First-principles data

At the PET-OMat-S (machine-learned potential) level, LuBiC3N6 (R3) (-2% biaxial strain in the (0001) plane) shows an E_strained − E_unstrained of 3.184 meV atom⁻¹ and an average in-plane stress (tensile positive) of -1.566 GPa.
According to mBEEF, InAl3BAs5 (R3m, rhombohedral) ([11-20]–[1-100] shear strain: +0.75%) (remark: doubtful: the k-mesh, or the interpolation on it, may be too coarse) has an E_strained − E_unstrained of 0.113 meV atom⁻¹ and a τ_shear of 0.278 GPa.
According to MACE-MPA-0 (machine-learned potential), AgPSe (Pnma, orthorhombic) ((001) biaxial strain, ε = -0.8%) has an E_strained − E_unstrained of 0.430 meV atom⁻¹ and an average in-plane stress (tensile positive) of -0.382 GPa.
At the GGA-PBEsol level, perovskite-type Mn4C (Pm-3m) (+1.2% uniaxial strain along [001]) (remark: doubtful) shows an E_strained − E_unstrained of 2.270 meV atom⁻¹ and a longitudinal stress in uniaxial tension (+) or compression (−) of 5.901 GPa.
At the EAM (force field) level, L10 AuCu (P4/mmm, tetragonal) (ε_[110] = +1.6%, uniaxial) (remark: doubtful: it relaxed to a cell whose proportions differ from the given one's by over 8%) shows an E_strained − E_unstrained of 0.886 meV atom⁻¹ and a longitudinal stress in uniaxial tension (+) or compression (−) of 1.253 GPa.
According to SevenNet-0 (machine-learned potential), Pb3O4 (P4_2/mbc, tetragonal) ((100) biaxial strain, ε = +2%) has an E_strained − E_unstrained of 1.798 meV atom⁻¹ and an average in-plane stress (tensile positive) of 0.786 GPa.
At the rev-vdW-DF2 level, HfSSe (P63mc) (-0.75% uniaxial strain along [1-100]) shows an E_strained − E_unstrained of 0.551 meV atom⁻¹ and a longitudinal stress in uniaxial tension (+) or compression (−) of -0.926 GPa.
According to PET-MAD-S 1.6 (machine-learned potential), MgCu2SiSSe3 (Cm) (+1.6% biaxial strain in the (001) plane, other dimensions held) has an E_strained − E_unstrained of 4.681 meV atom⁻¹ and an average in-plane stress (tensile positive) of 2.164 GPa.
At the SevenNet-l3i5+D3(BJ) (machine-learned potential) level, SrCaMg4Al4N8 (P1, triclinic) ((001) biaxial strain, ε = +1.5%) shows an E_strained − E_unstrained of 4.055 meV atom⁻¹ and an average in-plane stress (tensile positive) of 3.517 GPa.
According to LDA, Sr3BiO6 (R-3, rhombohedral) (ε_[0001] = -1%, uniaxial) has an E_strained − E_unstrained of 0.488 meV atom⁻¹ and a longitudinal stress in uniaxial tension (+) or compression (−) of -0.812 GPa.
At the r²SCAN level, CsInMo2O8 (P-3m1, trigonal) (under uniaxial strain of +2.4% in the [11-20] direction, other dimensions fixed) shows an E_strained − E_unstrained of 2.411 meV atom⁻¹ and a longitudinal stress in uniaxial tension (+) or compression (−) of 1.880 GPa.
According to PET-OMAD-S (machine-learned potential), Cs2NbI6 (Fm-3m, cubic) (+2.4% (110) biaxial strain, out-of-plane dimension fixed) has an E_strained − E_unstrained of 3.394 meV atom⁻¹ and an average in-plane stress (tensile positive) of 0.539 GPa.
According to EAM (force field), chi-WCo3 ((0001) biaxial strain, ε = +2.4%) has an E_strained − E_unstrained of 15.78 meV atom⁻¹ and an average in-plane stress (tensile positive) of 8.155 GPa.
According to PET-OMAD-S (machine-learned potential), H4Hg2N2BrCl (Pmm2, orthorhombic) ((001) biaxial strain, ε = +2.4%) has an E_strained − E_unstrained of 2.141 meV atom⁻¹ and an average in-plane stress (tensile positive) of 0.964 GPa.
According to GGA-PBEsol, Y2In4O9 (Cm, monoclinic) ((001) biaxial strain, ε = +1%) has an E_strained − E_unstrained of 1.987 meV atom⁻¹ and an average in-plane stress (tensile positive) of 2.726 GPa.
According to PET-OMAD-S (machine-learned potential), Bi2S3 (P31c, trigonal) (+1.6% (0001) biaxial strain, out-of-plane dimension fixed) has an E_strained − E_unstrained of 2.450 meV atom⁻¹ and an average in-plane stress (tensile positive) of 0.910 GPa.
At the PET-MAD-S 1.6 (machine-learned potential) level, Y3PdIn5 (P-62m, hexagonal) (ε_[1-100] = +0.75%, uniaxial) shows an E_strained − E_unstrained of 0.358 meV atom⁻¹ and a longitudinal stress in uniaxial tension (+) or compression (−) of 0.679 GPa.
At the WC level, antiperovskite Sr3SnO (Pm-3m, cubic) ([110]–[001] shear strain: +4.5%) shows an E_strained − E_unstrained of 6.843 meV atom⁻¹ and a τ_shear of 1.844 GPa.
According to rev-vdW-DF2, TiMnTe4 (P-3m1, trigonal) ((0001) biaxial strain, ε = -1.5%) has an E_strained − E_unstrained of 2.299 meV atom⁻¹ and an average in-plane stress (tensile positive) of -1.085 GPa.
At the mBEEF level, cubic antiperovskite Ba3SnO (+3.6% (110) biaxial strain, out-of-plane dimension fixed) shows an E_strained − E_unstrained of 20.76 meV atom⁻¹ and an average in-plane stress (tensile positive) of 2.829 GPa.
According to r2SCAN+D3(BJ), Zr2TiSn2Se10 (P3m1, trigonal) (under uniaxial strain of -2.4% in the [1-100] direction, other dimensions fixed) has an E_strained − E_unstrained of 5.808 meV atom⁻¹ and a longitudinal stress in uniaxial tension (+) or compression (−) of -3.031 GPa.
At the r²SCAN level, AgAlO2 (P6_3/mmc, hexagonal) ([11-20]–[1-100] shear strain: +2.4%) shows an E_strained − E_unstrained of 2.279 meV atom⁻¹ and a τ_shear of 2.756 GPa.
At the PET-MAD-S 1.6 (machine-learned potential) level, TaNb3AsP3 (Cm, monoclinic) ((001) biaxial strain, ε = -1.5%) shows an E_strained − E_unstrained of 7.022 meV atom⁻¹ and an average in-plane stress (tensile positive) of -4.557 GPa.
At the r2SCAN+D3(BJ) level, In2Te3 (Cmc2_1, orthorhombic) ((001) biaxial strain, ε = +0.5%) shows an E_strained − E_unstrained of 0.266 meV atom⁻¹ and an average in-plane stress (tensile positive) of 0.272 GPa.
According to EAM (force field), Fe2Co2Pd3 (R3m, rhombohedral) (+2.4% (0001) biaxial strain, out-of-plane dimension fixed) has an E_strained − E_unstrained of 18.09 meV atom⁻¹ and an average in-plane stress (tensile positive) of 8.776 GPa.
According to MACE-MPA-0+D3(BJ) (machine-learned potential), CaBiSe2Br (C2/m, monoclinic) ((001) biaxial strain, ε = +1.5%) has an E_strained − E_unstrained of 2.698 meV atom⁻¹ and an average in-plane stress (tensile positive) of 0.961 GPa.
At the HSE level, AuIn (Pnma, orthorhombic) (ε_[100] = +2.4%, uniaxial) (remark: doubtful) shows an E_strained − E_unstrained of 1.319 meV atom⁻¹.
According to GGA-PBEsol, Li2HPS4 (P1, triclinic) (ε_[100] = -1%, uniaxial) has an E_strained − E_unstrained of 0.020 meV atom⁻¹ and a longitudinal stress in uniaxial tension (+) or compression (−) of -0.037 GPa.
At the r²SCAN level, Ag2ZnSiSSe3 (Cm, monoclinic) ((001) biaxial strain, ε = -1.2%) shows an E_strained − E_unstrained of 1.190 meV atom⁻¹ and an average in-plane stress (tensile positive) of -0.372 GPa.
At the MACE-MPA-0 (machine-learned potential) level, CuCo5 (Cmmm, orthorhombic) ((100) biaxial strain, ε = +0.75%) shows an E_strained − E_unstrained of 0.900 meV atom⁻¹ and an average in-plane stress (tensile positive) of 1.693 GPa.
According to GGA-PBEsol, SrCaTe4 (P4/nbm, tetragonal) (ε_[110] = +1.6%, uniaxial) has an E_strained − E_unstrained of 2.090 meV atom⁻¹ and a longitudinal stress in uniaxial tension (+) or compression (−) of 1.377 GPa.
According to SevenNet-l3i5 (machine-learned potential), Al5Sb3Se3 (Pmm2, orthorhombic) (under uniaxial strain of +2.4% in the [010] direction, other dimensions fixed) has an E_strained − E_unstrained of 3.206 meV atom⁻¹ and a longitudinal stress in uniaxial tension (+) or compression (−) of 1.416 GPa.